First-principles data

## MgPdGa6 (#123)
MACE-MPA-0 (machine-learned potential) results
formation energy per atom: -0.2 eV/atom